DFT results

Crystal; Space group; Case; Functional; WF [eV]
(11-20)-oriented trigonal Cu2Al3 surface; P-3m1; film thickness 6.1 Å; DFT-r2SCAN; 4.66
(11-20)-oriented rhombohedral AgRu surface; R-3m; film thickness 6.8 Å; DFT-PBEsol; 4.52
(11-20)-oriented rhombohedral Rh3Co4 surface; R-3m; film thickness 6.5 Å; r²SCAN+rVV10; 4.48
(100)-oriented tetragonal BaZn2AlSn surface; I4mm; film thickness 11.5 Å; HSE12+SOC; 3.52
(001)-oriented orthorhombic LaPd2Au surface; Pmma; film thickness 20.5 Å; HISS; 3.85
(11-20)-oriented hexagonal HfTe surface; P-6m2; film thickness 9.2 Å; DFT-HSE06; 3.64
HfRhCuZn; F-43m; (110) surface, 10.9 Å film; DFT (LDA); 4.47
AuAg4; -; (110) film, ~9 Å slab cut parallel to {210} of the cubic parent structure, with Cu occupying the outermost Ag sites; DFT-HSE06; 4.18
(110)-oriented cubic Ir2ZnAl surface; Fm-3m; film thickness 8.5 Å; DFT (LDA); 5.28
La2AlSi; Pmc21; (010) surface, 18.2 Å film; DFT (LDA); 3.41
(110)-oriented tetragonal W2Rh3Zn surface; P4/mmm; film thickness 3.9 Å; DFT-PBEsol; 4.77
(11-20)-oriented hexagonal Ti4AuAsN2 surface; P-6m2; film thickness 6.1 Å; rev-vdW-DF2; 3.79